DFT results

At the DFT (r2SCAN) level, a neutral copper vacancy defect in YCo3Cu2 (P6/mmm) (36-atom cell, from the pure elements) shows a formation energy of 1.04 eV.

According to hybrid DFT (HSE06), a zinc atom occupying a gallium lattice site in Ti4GaGeN2 (P-6m2) (1 in 4) has a substitution energy of 0.65 eV.

At the DFT (r2SCAN) level, a neutral platinum vacancy defect in LaPtGaN (P4/nmm) (32-atom cell) shows a mean outward shift of the defect site's first shell of neighbours of -0.060 Å and a largest shift of a host atom of 0.090 Å.

At the DFT (LDA) level, a silicon atom occupying a phosphorus lattice site in RbAlPH (P63mc) (1 in 18) shows a net spin moment of the cell of 1 μB and a largest spin moment on one atom of 0.763 μB.

At the DFT (PBEsol) level, Ga substituting for Si (next to 6 Ti) in WTi5C4Si2 (P3m1) (1 in 8) shows a substitution energy of 0.22 eV.

According to hybrid DFT (HSE06), Cd substituting for Ga (site 7 of 7) in Ga7P2As3Sb2 (P1) (1 in 14) has a calculated gap between filled and empty levels of 0.000 eV.

According to DFT (LDA), ZrSn2SSe5 (Cm) (remark: doubtful: the gap is so narrow that the bands may be crossed or inverted) has a calculated smallest direct gap of 0.348 eV.

At the MACE-MPA-0 (machine-learned potential) level, In4Al2B2Sb5As3 (Imm2) shows a formation energy of 0.10 eV/atom.

According to hybrid DFT (HSE06), a fluorine atom occupying an oxygen lattice site (site 3 of 3) in CaLa2ZrO6 (P21/c) (1 in 24) has a calculated widest gap near the Fermi level of 4.766 eV, a calculated gap between filled and empty levels of 1.326 eV, a net spin moment of the cell of 1 μB and a largest spin moment on one atom of 0.340 μB.

At the hybrid DFT (HSE06) level, the (11-20) surface of RbK5As2 (P3m1) (8.7 Å film) shows an ionization potential of 2.28 eV.

At the DFT (PBEsol) level, Sn substituting for Ga in Y2Zn4GaAl3 (P-4m2) (1 in 4) shows a substitution energy of 0.41 eV.

At the DFT (r2SCAN) level, the InNiO3(0 0 1) surface (Pnma) (10.2 Å film) shows a density of states within about 0.2 eV of the Fermi level of 0.159 states/eV per atom, a spin polarisation near the Fermi level of 98.50 % and a largest spin moment on one atom of 0.940 μB.